L12 Ni3Fe (space group Pm-3m) by LDA -> magnetic moment 1.1 Bohr magnetons per atom; vs experiment: saturation moment per atom = 1.22 μB (single crystal, 300 K, atomically ordered, volume magnetization)
Ba2AgAuIn (space group Imm2), +2.4% uniaxial strain along [010] by LDA -> calculated electronic band gap 0.0 eV
Cu2SrSiS4 (space group I-4) by PBEsol -> ΔE vs. I-42m order 121.2 meV/atom
B2 AuY (space group Pm-3m) by r2SCAN (remark: without LO-TO splitting) -> ω_max(Γ) 101 cm-1